Calculated properties

| crystal | system | method | remark | bond dissociation energy at 0 K [eV] |
|---|---|---|---|---|
| gas-phase dissociation SnH2(NMe2) → SnH2 + NMe2 | - | B2GP-PLYP-D3(BJ)//ωB97X-D3(BJ) | not checked against measurements | 1.64 |
| gas-phase dissociation Rh(CO)(PMe3) → Rh(CO) + PMe3 | - | B2GP-PLYP-D3(BJ)//ωB97X-D3(BJ) | not checked against measurements | 1.99 |
| gas-phase dissociation SnMe3(CH2tBu) → SnMe2(CH2tBu) + CH3 | - | r²SCAN-D4//ωB97X-D3(BJ) | not checked against measurements | 2.66 |
| gas-phase dissociation InMe2(StBu) → InMe(StBu) + CH3 | - | PBE0-D3(BJ)//ωB97X-D3(BJ) | not checked against measurements | 2.54 |
| gas-phase dissociation styrene → Ph + C2H3 | - | CCSD(T)//ωB97X-D3(BJ) | not checked against measurements | 4.94 |
| vapor-phase elimination of atomic Cl from BiCl$_{3}$ to give BiCl$_{2}$ | - | CCSD(T)//ωB97X-D3(BJ) | not checked against measurements | 3.04 |
| the gas-phase dissociation SiS → Si + S | - | CCSD(T)//ωB97X-D3(BJ) | not checked against measurements | 6.21 |
| the gas-phase dissociation Rh(EtCp)(cod) → Rh(EtCp) + cod | cod: 1,5-cyclooctadiene | B2GP-PLYP-D3(BJ)//ωB97X-D3(BJ) | not checked against measurements | 4.29 |